{"compound": "rubidium iron chloride (RbFe2Cl6)", "space_group": "#187", "method": "r²SCANh", "r2SCANh band gap [eV]": 1.19, "difference between the direct and fundamental band gaps (r2SCANh) [eV]": 0.06}
{"compound": "CrSiO3", "space_group": "#62", "method": "r²SCANh", "r2SCANh band gap [eV]": 3.80, "difference between the direct and fundamental band gaps (r2SCANh) [eV]": 0.04}